Simulation summary

With r²SCAN, we obtain for ScTaS4 in I-4 a V/N of 29.2 A^3/atom.